Q: What does r²SCAN give for CuBiO₂ in P4mm, No. 99 (remark: doubtful: it includes the strain energy of another functional's geometry)?
A: The energy of formation is -0.81 eV/atom.